According to DFT-PBEsol, Hf2Co4Ga3(001) surface (C2/m) (slab thickness = 7.8 Å) has an E_surf of 1.41 J/m^2.
According to DFT (r2SCAN), Rb2ReCl6(111) surface (Fm-3m) (slab thickness = 17.2 Å) (remark: not the ground state) has an E_surf of 0.09 J/m^2.
According to r2SCAN+D3(BJ)-ATM, CaZnSn(110) surface (F-43m) (slab thickness = 7.0 Å) has an E_surf of 0.99 J/m^2.
At the DFT (r2SCAN) level, ScIrCoSn(110) surface (F-43m) (slab thickness = 8.9 Å) shows an E_surf of 1.59 J/m^2.
At the TM level, antifluorite Rb2O(110) surface (slab thickness = 14.2 Å) (remark: doubtful: it includes the strain energy of another functional's geometry) shows an E_surf of 0.34 J/m^2.
At the DFT-PBEsol level, the (110) surface of ScCuSSe (C2/m) (10.7 Å film) shows an E_surf of 0.72 J/m^2.
At the hybrid DFT (HSE06) level, D024 TiPt3(0001) surface (slab thickness = 4.5 Å) (remark: doubtful: it includes the strain energy of another functional's geometry) shows an E_surf of 1.93 J/m^2.
At the hybrid DFT (HSE06) level, C40 TiSi2(0001) surface (P6_222) (slab thickness = 10.9 Å) (remark: doubtful: it includes the strain energy of another functional's geometry) shows an E_surf of 2.03 J/m^2.
According to rev-vdW-DF2, Ti4Mo(010) surface (P2_1/m) (slab thickness = 8.7 Å) (remark: doubtful: it includes the strain energy of another functional's geometry) has an E_surf of 2.11 J/m^2.
According to DFT-PBEsol, LiBaBi(11-20) surface (P6_3/mmc) (slab thickness = 9.9 Å) has an E_surf of 0.64 J/m^2.
According to r2SCAN+SOC, SrSnS2F(100) surface (P4/nmm) (slab thickness = 3.9 Å) has an E_surf of 0.49 J/m^2.
According to DFT-PBEsol, BaPt2Al2(100) surface (P4/nmm) (slab thickness = 6.6 Å) has an E_surf of 0.94 J/m^2.
According to EAM (force field), FeCoPt(100) surface (Imm2) (slab thickness = 3.9 Å) has an E_surf of 2.74 J/m^2.
At the DFT (r2SCAN) level, In4AlPSb4(010) surface (Imm2) (slab thickness = 11.2 Å) shows an E_surf of 0.48 J/m^2.
At the rSCAN level, the (10-11) surface of Cs2Sb2Al2O7 (P-3m1) (8.7 Å film) (remark: doubtful: it includes the strain energy of another functional's geometry) shows an E_surf of 0.78 J/m^2.
According to hybrid DFT (HSE06), the (110) surface of TaNbWMo (P4mm) (6.8 Å film) (remark: doubtful: it includes the strain energy of another functional's geometry) has an E_surf of 3.15 J/m^2.
According to DFT (r2SCAN), CoPtF6(10-10) surface (R-3) (slab thickness = 4.3 Å) has an E_surf of 0.68 J/m^2.
According to r2SCAN+SOC, YbPb(110) surface (P4/mmm) (slab thickness = 5.0 Å) (remark: doubtful: it includes the strain energy of another functional's geometry) has an E_surf of 0.62 J/m^2.
At the DFT (LDA) level, In4AlSb5(100) surface (I-4m2) (slab thickness = 9.1 Å) (remark: doubtful: it includes the strain energy of another functional's geometry) shows an E_surf of 0.53 J/m^2.
At the DFT-PBEsol level, SnPtGe(110) surface (F-43m) (slab thickness = 4.4 Å) shows an E_surf of 0.84 J/m^2.
According to DFT (LDA), NpAsS(100) surface (P4/nmm) (slab thickness = 5.7 Å) has an E_surf of 1.50 J/m^2.
At the PET-OMAD-S (machine-learned potential) level, LaSc5Zn4(101) surface (P4/mmm) (slab thickness = 13.1 Å) shows an E_surf of 1.33 J/m^2.
At the r2SCAN+D3(BJ) level, Cu8P(100) surface (I4/mmm) (slab thickness = 15.1 Å) shows an E_surf of 2.16 J/m^2.
At the vdW-DF3-opt1 level, Ti5Co6Ni(001) surface (Immm) (slab thickness = 17.8 Å) (remark: doubtful: it includes the strain energy of another functional's geometry) shows an E_surf of 2.48 J/m^2.